First-principles data

Task: estimate the DFT-HSE06 result for Al₀.₇₅Sc₀.₂₅N (wurtzite, anion-site occupancy: C 2.08%, O 2.08%) (zero pressure, one Al₃₆Sc₁₂CN₄₆O SQS, single-domain state) (remark: the same calculation in r2SCAN+rVV10 missed its lab check).
Answer: piezoelectric constant d33 16.3 pm/V, piezoelectric constant d31 -5.8 pm/V, piezoelectric constant d15 -2.3 pm/V and piezoelectric constant d33,f of a clamped film (along c) 10.06 pm/V